Simulation summary

| compound | space group | case | theory | remark | result |
|---|---|---|---|---|---|
| TiSiO4 (titanium orthosilicate) | C2, no. 5 | N incorporated on the O sublattice (site 1 of 2), +0.5% biaxial strain in the (110) plane (cubic {100}), 25% N substitution | BLYP | - | net spin moment of the cell 1 μB; largest spin moment on one atom 0.515 μB |
| Ga4AlP5 | Imm2 | - | PBE | - | volume 21 Å³ per atom |
| (110) Pt1 Si1 Zr1 surface | F-43m, no. 216 | 6.5-Å-thick slab | PBE | - | surface energy 2.0 J/m² |
| Bi3 Sb3 Se4 Te5 | P1, no. 1 | neutral Se self-interstitial, relative to the pure elements, supercell of 30 atoms | r2SCAN+D3(BJ) | - | defect formation energy 0.7 eV |
| (11-20) As2 Ga3 Sb1 surface | P3m1, no. 156 | 6.3-Å-thick slab | PBE+D3(BJ) | - | electron affinity 4.5 eV |
| B2NP | R3m | (11-20) surface, 4.3 Å film | PBEsol | - | work function 5.5 eV |
| GaSbTe3 | R3m | sheet, 1 layer | PBE+D3(BJ) | - | energy of formation -0.1 eV per atom |
| ordered Hf0.8Ti0.2S2 | C2/m, no. 12 | two-dimensional crystal, layer count 1 | LDA | doubtful: it includes the strain energy of another functional's geometry | energy of formation -1.7 eV per atom |
| ordered Mg0.5Zn0.5SiO3 | R3, no. 146 | - | HSE06@PBE | - | calculated widest gap near the Fermi level 6.921 eV; calculated gap between filled and empty levels 6.921 eV |
| ordered In0.4Ga0.2Al0.4N | Cm, no. 8 | - | PET-OMat-S+D3(BJ) (machine-learned potential) | - | shear modulus (Hill average) 88.00 GPa; Young's modulus (Hill average) 223.1 GPa; highest zone-centre vibration of the computed cell 716.5 cm⁻¹; energy of mixing from Ga3Al2N5 and In3Al2N5 in the Cm structure 9.861 meV/atom; Poisson's ratio (Hill average) 0.268; Vickers hardness (empirical estimate) 13.29 GPa |
| Pt1 S4 Sn1 | P2/m, no. 10 | two-dimensional crystal, layer count 1 | PET-OMat-S+D3(BJ) (machine-learned potential) | - | energy of formation -0.4 eV per atom |
| nickeline (NiAs) | P63/mmc | (11-20) surface, 3.6 Å film | vdW-DF-C09 | - | density of states within about 0.4 eV of the Fermi level 0.547 states/eV per atom |